When a surface O atom (bonded to Ga and In, and to In of the adsorbate; 0.1 Å below the adsorbate-free surface's top heavy atom) beside adsorbed InCp (with a ligand detached from its metal) on bare amorphous InGaZnO4 (coverage 0.86 per nm²) is calculated with r2SCAN+rVV10 (remark: one small patch, and a learned potential made the glass; partly dissociated, with a bond stretched by over 18%), the r(O-Ga) is 1.84 Å, the r(O-In) is 2.07 Å and the substrate–adsorbate bond distance d(O–In) is 2.21 Å.